Calculated properties

| compound | symmetry | method | result |
|---|---|---|---|
| monoclinic Ca2MnTiO6 | No. 14 | r2SCAN+U | mean Bader basin volume (Ca) 11.1 Å³; mean Bader basin volume (Mn) 6.5 Å³; mean Bader basin volume (Ti) 6.7 Å³; mean Bader basin volume (O) 12.0 Å³ |
| monoclinic Sc3IBr7 | No. 8 | hybrid DFT (HSE06) | theoretical band gap 0.00 eV |
| trigonal PdS2O6F2 | No. 147 | r2SCAN+rVV10 | quadrupole coupling size (O) 8.38 MHz; highest NQR line (O) 2.49 MHz; field gradient Vzz (F) 24.5 ×10²¹ V/m²; field gradient's asymmetry (F) 0.00 |
| monoclinic HfTi2NbN4 | No. 10 | DFT (r2SCAN) | interband ε2 (3 eV) 2.5; interband ε2 (5 eV) 5.3 |
| triclinic C26H12N4S2 | No. 2 | r2SCAN+rVV10 | mean electron effective mass 2.20 m_e |
| orthorhombic Eu3Ga5 | No. 63 | DFT (r2SCAN) | colour CIELAB (L*) 78; colour CIELAB (a*) -1; colour CIELAB (b*) -2; colour CIELAB (C*) 2 |
| orthorhombic Pd2PtSn2 | No. 36 | DFT (r2SCAN) | plasma frequency 4.82 eV; rms Fermi velocity 6.84 ×10⁵ m/s; resistivity times mean free path 15.4 ×10⁻¹⁶ Ω m²; lowest plasma frequency 3.50 eV; highest plasma frequency 5.79 eV; resistivity times mean free path along best axis 11.5 ×10⁻¹⁶ Ω m² |
| monoclinic Sr2Ni2In3 | No. 12 | DFT (r2SCAN) | plasma frequency 3.47 eV; rms Fermi velocity 4.79 ×10⁵ m/s; resistivity times mean free path 21.6 ×10⁻¹⁶ Ω m²; lowest plasma frequency 2.77 eV; highest plasma frequency 4.06 eV; resistivity times mean free path along best axis 17.2 ×10⁻¹⁶ Ω m² |
| tetragonal La2PdCu4Ga3 | No. 115 | DFT (r2SCAN) | width of hyperbolic range 0.00 eV; mean interband ε2 from 800 to 2500 nm 40 |
| hexagonal CuZn5 | No. 189 | DFT (r2SCAN) | states at the Fermi level per eV per atom of its element (Cu 3d) 0.047; states at the Fermi level per eV per atom of its element (Zn 3d) 0.004 |
| orthorhombic Ni14RhAu | No. 38 | DFT (r2SCAN) | nearest neighbours (Ni–Ni) 2.43 Å; nearest neighbours (Ni–Au) 2.51 Å; nearest neighbours (Ni–Rh) 2.51 Å |
| monoclinic BiGaAl2Se6 | No. 15 | r2SCAN+rVV10 | formation energy -0.72 eV/atom |
| hexagonal CaMnO3 | No. 182 | r2SCAN+U | field gradient Vzz (Ca) 0.60 ×10²¹ V/m²; field gradient's asymmetry (Ca) 0.00; quadrupole coupling size (Ca) 0.592 MHz; highest NQR line (Ca) 0.127 MHz; field gradient Vzz (Mn) -2.00 ×10²¹ V/m²; field gradient's asymmetry (Mn) 0.00 |
| monoclinic La6Ir3Pd | No. 11 | DFT (r2SCAN) | nearest neighbours (La–Ir) 2.81 Å; nearest neighbours (La–Pd) 3.06 Å |
| monoclinic InF4 | No. 12 | r2SCAN+rVV10 | electron mass (along [10−1]) 2.0 m_e; electron mass (along b) 6.4 m_e; electron mass (at 3° from [101]) 13 m_e |
| monoclinic Na2Cr2AsSe6 | No. 12 | DFT (r2SCAN) | net magnetic moment 0.45 μB/atom |
| hexagonal InAl3Te4 | No. 186 | r2SCAN+rVV10 | nearest neighbours (Al–Al) 2.56 Å; nearest neighbours (In–Al) 2.65 Å; nearest neighbours (Al–Te) 2.69 Å; nearest neighbours (In–Te) 2.81 Å |
| tetragonal MgZrSn | No. 129 | DFT (r2SCAN) | quadrupole coupling size (Zr) 4.28 MHz; highest NQR line (Zr) 1.28 MHz; field gradient Vzz (Sn) 8.95 ×10²¹ V/m²; field gradient's asymmetry (Sn) 0.00 |
| C2H8AgN2O4Re | P-1 | r2SCAN+rVV10 | formation energy -0.65 eV/atom |
| tetragonal NbAu3Zn2 | No. 123 | DFT (r2SCAN) | reflectance (450 nm) 53 %; reflectance (550 nm) 54 %; reflectance (633 nm) 56 %; reflectance (650 nm) 56 % |
| trigonal Rb2Pu(PO4)2 | No. 147 | DFT (r2SCAN) | energy above hull 0.0 meV/atom; cohesive energy 5.37 eV/atom; density 4.32 g/cm³; formation energy with spin-orbit coupling -2.748 eV/atom |
| rhombohedral MgGaGe | No. 166 | DFT (r2SCAN) | colour CIELAB (L*) 82; colour CIELAB (a*) -1; colour CIELAB (b*) -5; colour CIELAB (C*) 5 |
| tetragonal EuOs2P2 | No. 139 | DFT (r2SCAN) | mean interband ε2 from 800 to 2500 nm 21 |
| rhombohedral Na4LiPa3Te8 | No. 166 | r2SCAN+rVV10 | theoretical band gap with spin-orbit coupling 0.00 eV |
| BaSrPtZn | R3m | r2SCAN+rVV10 | elastic constant (C11) 57.8 GPa; elastic constant (C12) 31.5 GPa; elastic constant (C13) 10.7 GPa; elastic constant (C33) 29.4 GPa; elastic constant (C44) 4.7 GPa; elastic constant (C14) 1.6 GPa |
| monoclinic CdIn2Se2S2 | No. 5 | r2SCAN+rVV10 | hole mass (along a) 0.35 m_e; hole mass (along b) 1.1 m_e; hole mass (normal to the ab plane) 2.9 m_e |
| CaScHf2N4 | Imma | DFT (r2SCAN) | absorption of a small sphere in water (400 to 700 nm) 3.9 μm²/μm³; absorption of a small sphere in water (700 to 1350 nm) 34 μm²/μm³ |
| Li3Ru2O6 | C2/m | hybrid DFT (HSE06) | theoretical band gap 1.47 eV |
| tetragonal CaZrFe4Si4 | No. 123 | DFT (r2SCAN) | plasma frequency 3.10 eV; rms Fermi velocity 3.47 ×10⁵ m/s; resistivity times mean free path 20.5 ×10⁻¹⁶ Ω m²; lowest plasma frequency 2.79 eV; highest plasma frequency 3.25 eV; resistivity times mean free path along best axis 18.7 ×10⁻¹⁶ Ω m² |
| tetragonal MgAs2O4 | No. 135 | hybrid DFT (HSE06) | theoretical least direct gap 4.16 eV; theoretical band gap with spin-orbit coupling 4.15 eV |
| rhombohedral CmH2At | No. 166 | r2SCAN+rVV10 | formation energy -0.87 eV/atom |
| orthorhombic CaFe2Ga | No. 51 | DFT (r2SCAN) | magnetisation 0.75 T; spin polarisation at Fermi level -27 % |